crystal; theory; remark; thermodynamic driving force as ΔG of reaction at 200 °C, each gas at 1 bar [eV]; thermodynamic driving force as ΔG of reaction at 300 °C, each gas at 1 bar [eV]
the reaction 1/2 [RhCl(PF3)2]2(g) → Rh(s) + 2 PF3(g) + 1/2 Cl2(g); RPBE//rev-vdW-DF2; this method missed its lab check, putting depositions too far uphill; 0.14; -0.17